DFT results

Within HSE06, an O atom (bonded to 2 Si at 1.61 Å with an angle of 127°; 6.2 Å into the amorphous SiO2 from the interface) in a stack of amorphous SiO2 layer on beta-Ga2O3(010) (remark: one small model of the interface) is found to have a ground-state intrinsic atomic orbital charge q_IAO of O of -0.92 e.